First-principles data

Within DFT (r2SCAN), double perovskite Ca2ZnWO6 is found to have a magnetic moment per atom of 0.0 μ_B/atom.
Within r2SCAN+rVV10, hexagonal CsK2Cd3Sb3 [P63/mcm] is found to have an E_f of -0.5 eV per atom.